Al6P5As [P-4m2]
functional: SevenNet-0 (machine-learned potential)
lowest zone-center optical phonon frequency (negative if imaginary): 71.51 cm^-1

VNiLiO4 [Cmcm], +5.4% [010]/[100] shear strain
functional: PBE+U
maximum local spin moment: 1.754 μ_B